First-principles data

According to r²SCAN, Ge on Si's site next to a vacancy of N in β-Si3N4 in P63/m (on the N site with 3 Si neighbours at a mean 1.73 Å, net spin 0 μB at charge +3 and 1 μB at charge +2) (remark: one charge is never the lowest (negative U); one charge would lose its carrier to a band; from an extrapolated curve; such values missed their lab check) has a reorganization energy in charge state +3, from the optimized geometry of charge state +2 of 1.35 eV.
According to HISS, a nearest-neighbor C_Si–Au_Si pair in Si (spin state with total moment 1 μB for defect charge 0 and 2 μB for defect charge -1) (remark: the spin is unsure; such values missed their lab check) has a reorganization energy in charge state 0, from the optimized geometry of charge state -1 of 0.13 eV, a dimensionless Huang–Rhys coupling constant S for the defect relaxing in charge state 0 from its charge -1 geometry of 6.4, a ħΩ (charge 0, 0/-1 configuration coordinate) of 20 meV, a reorganization energy in charge state -1, from the optimized geometry of charge state 0 of 0.14 eV, a dimensionless Huang–Rhys coupling constant S for the defect relaxing in charge state -1 from its charge 0 geometry of 6.4 and a ħΩ (charge -1, 0/-1 configuration coordinate) of 22 meV.
According to r²SCAN, Pd_Si in 4H-CSi (h configuration on the Si sublattice, M(q = -1) = 3 μ_B, M(q = -2) = 2 μ_B) (remark: such values missed their lab check) has a reorganization energy in charge state -1, from the optimized geometry of charge state -2 of 0.24 eV, a dimensionless Huang–Rhys coupling constant S for the defect relaxing in charge state -1 from its charge -2 geometry of 3.3, a ħΩ (charge -1, -1/-2 configuration coordinate) of 58 meV, a reorganization energy in charge state -2, from the optimized geometry of charge state -1 of 0.24 eV, a dimensionless Huang–Rhys coupling constant S for the defect relaxing in charge state -2 from its charge -1 geometry of 3.3 and a ħΩ (charge -2, -1/-2 configuration coordinate) of 59 meV.
At the DD-r2SCAN level, Zn_Si in low quartz (O2Si) (spin state with total moment 2 μB for defect charge +2 and 1 μB for defect charge +1) (remark: it has rearranged away from the named sites; the same atoms are lower as another defect; the spin is unsure; such values missed their lab check) shows a reorganization energy in charge state +2, from the optimized geometry of charge state +1 of 1.55 eV, a dimensionless Huang–Rhys coupling constant S for the defect relaxing in charge state +2 from its charge +1 geometry of 60, a ħΩ (charge +2, +2/+1 configuration coordinate) of 21 meV, a reorganization energy in charge state +1, from the optimized geometry of charge state +2 of 1.80 eV, a dimensionless Huang–Rhys coupling constant S for the defect relaxing in charge state +1 from its charge +2 geometry of 64 and a ħΩ (charge +1, +2/+1 configuration coordinate) of 24 meV.
At the r²SCAN level, a nearest-neighbor V_O–La_Hf pair in monoclinic HfO2 (O site surrounded by 3 Hf atoms averaging 2.08 Å away, m_tot(q = 0) = 1 μB, m_tot(q = -1) = 0 μB) (remark: such values missed their lab check) shows a reorganization energy in charge state 0, from the optimized geometry of charge state -1 of 0.89 eV, a dimensionless Huang–Rhys coupling constant S for the defect relaxing in charge state 0 from its charge -1 geometry of 26, a ħΩ (charge 0, 0/-1 configuration coordinate) of 27 meV, a reorganization energy in charge state -1, from the optimized geometry of charge state 0 of 0.82 eV, a dimensionless Huang–Rhys coupling constant S for the defect relaxing in charge state -1 from its charge 0 geometry of 25 and a ħΩ (charge -1, 0/-1 configuration coordinate) of 25 meV.
According to HISS, Ru_Ga in GaN (spin state with total moment 0 μB for defect charge +1 and 1 μB for defect charge 0) (remark: such values missed their lab check) has a reorganization energy in charge state +1, from the optimized geometry of charge state 0 of 0.74 eV, a dimensionless Huang–Rhys coupling constant S for the defect relaxing in charge state +1 from its charge 0 geometry of 14, a ħΩ (charge +1, +1/0 configuration coordinate) of 49 meV, a reorganization energy in charge state 0, from the optimized geometry of charge state +1 of 0.75 eV, a dimensionless Huang–Rhys coupling constant S for the defect relaxing in charge state 0 from its charge +1 geometry of 14 and a ħΩ (charge 0, +1/0 configuration coordinate) of 47 meV.
According to HISS, Ru_Al in alpha-Al2O3 (spin state with total moment 1 μB for defect charge 0 and 0 μB for defect charge -1) (remark: such values missed their lab check) has a reorganization energy in charge state 0, from the optimized geometry of charge state -1 of 1.15 eV, a dimensionless Huang–Rhys coupling constant S for the defect relaxing in charge state 0 from its charge -1 geometry of 13, a ħΩ (charge 0, 0/-1 configuration coordinate) of 79 meV, a reorganization energy in charge state -1, from the optimized geometry of charge state 0 of 1.13 eV, a dimensionless Huang–Rhys coupling constant S for the defect relaxing in charge state -1 from its charge 0 geometry of 13 and a ħΩ (charge -1, 0/-1 configuration coordinate) of 77 meV.
According to DD-r2SCAN, H_i in cubic diamond (C) (spin state with total moment 1 μB for defect charge 0 and 0 μB for defect charge -1) (remark: such values missed their lab check) has a reorganization energy in charge state 0, from the optimized geometry of charge state -1 of 0.11 eV, a dimensionless Huang–Rhys coupling constant S for the defect relaxing in charge state 0 from its charge -1 geometry of 0.97, a ħΩ (charge 0, 0/-1 configuration coordinate) of 118 meV, a reorganization energy in charge state -1, from the optimized geometry of charge state 0 of 0.12 eV, a dimensionless Huang–Rhys coupling constant S for the defect relaxing in charge state -1 from its charge 0 geometry of 1.0 and a ħΩ (charge -1, 0/-1 configuration coordinate) of 120 meV.
At the HISS level, Te on O's site in beta-Ga2O3 in C2/m (on the O site with 3 Ga neighbours at a mean 1.91 Å, net spin 1 μB at charge +5 and 0 μB at charge +4) (remark: it has rearranged away from the named sites; one charge is never the lowest (negative U); the same atoms are lower as another defect; an unsure charge correction; such values missed their lab check) shows a reorganization energy in charge state +5, from the optimized geometry of charge state +4 of 1.53 eV, a dimensionless Huang–Rhys coupling constant S for the defect relaxing in charge state +5 from its charge +4 geometry of 61, a ħΩ (charge +5, +5/+4 configuration coordinate) of 21 meV, a reorganization energy in charge state +4, from the optimized geometry of charge state +5 of 1.46 eV, a dimensionless Huang–Rhys coupling constant S for the defect relaxing in charge state +4 from its charge +5 geometry of 67 and a ħΩ (charge +4, +5/+4 configuration coordinate) of 18 meV.